Calculated properties

We ran PBEsol on the point defect Sn$_\text{P}$ in β-chromium orthophosphate (x_Sn = 16.7%) (remark: not the ground state) and found that its computed largest energy gap near the Fermi level is 0.402 eV and its computed electronic gap between occupied and empty levels is 0.000 eV.
When a neutral H interstitial in beta-Si3N4 in P63/m (28-atom cell) is calculated with PBEsol, the computed largest energy gap near the Fermi level is 4.082 eV and the computed electronic gap between occupied and empty levels is 0.000 eV. In experiments on undoped Si3N4 (amorphous), the band gap is 5.0 eV (approximate value).
We ran PBE0 on ZnCd$_2$S$_3$ in Imm2 and found that its computed largest energy gap near the Fermi level is 3.025 eV and its computed electronic gap between occupied and empty levels is 3.025 eV.
We ran LAK on Al$_3$B$_2$P$_5$ in Cm and found that its computed largest energy gap near the Fermi level is 1.272 eV and its computed electronic gap between occupied and empty levels is 1.272 eV.